DFT results

(11-20)-oriented hexagonal InNiNb$_{4}$C$_{2}$ surface (space group P-6m2, no. 187), 6.2-Å-thick slab
functional: HSE06
vacuum work function: 3.51 eV

(100)-oriented tetragonal Cu$_{5}$Pd$_{2}$Rh surface (space group I4/mmm, no. 139), 9.5-Å-thick slab
functional: MS-PBEl
vacuum work function: 4.76 eV

(100)-oriented tetragonal NiPd$_{3}$ surface (space group I4/mmm, no. 139), 3.8-Å-thick slab
functional: HSE03
vacuum work function: 4.66 eV

Nb2Pt (space group I4/mcm), (101) surface, 12.0 Å film
functional: MS1
vacuum work function: 4.28 eV